First-principles data

compound	symmetry	case	functional	remark	result
alpha-Al2O3	R-3c	interstitial Fe, net spin 1 μB at charge +3 and 0 μB at charge +2	r2SCAN	the spin is unsure; a lower electronic state was found; such values missed their lab check	emission width at 0 K (electron capture at charge +3) 0.73 eV
anatase titanium dioxide	I41/amd	nickel atom occupying a titanium lattice site, net spin 0 μB at charge 0 and 1 μB at charge -1	HISS	the same atoms are lower as another defect; such values missed their lab check	emission width at 0 K (electron capture at charge 0) 0.65 eV
gallium nitride (GaN)	-	phosphorus atom occupying a nitrogen lattice site paired with the fluorine interstitial, net spin 1 μB at charge 0 and 0 μB at charge -1	DD-r2SCAN	one charge is never the lowest (negative U); such values missed their lab check	emission width at 0 K (electron capture at charge 0) 0.54 eV; emission width at 0 K (hole capture at charge -1) 0.37 eV
zinc-blende GaP	F-43m	Mo on Ga's site, net spin 1 μB at charge 0 and 0 μB at charge -1	HSE06	such values missed their lab check	emission width at 0 K (electron capture at charge 0) 0.12 eV; emission width at 0 K (hole capture at charge -1) 0.12 eV